{"formula": "monoclinic K₂NbBr₂I₄", "sg": "C2/m", "xc": "r2SCAN meta-GGA", "average DOS within approximately ±0.4 eV of the Fermi level [states/eV per atom]": 0.749}